Computed values

compound; space group; functional; result
TiFeNi6; P4/mmm; r²SCAN; r2SCAN saturation magnetization μ_0M_s 0.69 T
NiRh; P4/mmm, #123; r²SCAN; "r2SCAN saturation magnetization μ_0M_s 0.86 T; self-consistent r2SCAN anisotropy field 10.5 T; theoretical limit of the maximum energy product (self-consistent r2SCAN) 147 kJ/m³; self-consistent magnetic hardness factor κ at the r2SCAN level 2.47"